Formula & Case & Functional & Remark & Result \\
\hline
low-density amorphous InGaZnO4 (4.75 g/cm³) & In atom (bonded to 5 O; 3.77 Å from the defect) at an O vacancy holding one H (charge +1; as H on metal; the missing O was bonded to 1 In and 3 Zn; nearest metals Zn at 1.9 Å, In at 1.9 Å, Zn at 2.0 Å, Zn at 3.1 Å and Zn at 3.2 Å) & HSE06 on r2SCAN geometries & such values missed their lab check, which had only other elements; a learned potential made the glass & ¹¹⁵In nuclear quadrupole coupling constant (C_Q) -97 MHz \\
slab model of the orthorhombic Pca21 Hf0.5Zr0.5O2 (100) surface (free-standing, 12 cation layers) & bare faces, alternately stacked Hf and Zr planes, polar direction parallel to c & one-shot HSE06 on r2SCAN+rVV10 orbitals and geometries & not checked against measurements; the k-mesh can miss a band edge & electron affinity (EA) based on the bulk conduction band edge, on the face with positive polarisation charge 2.72 eV; electron affinity from the bulk CBM at the negative polar surface 3.18 eV \\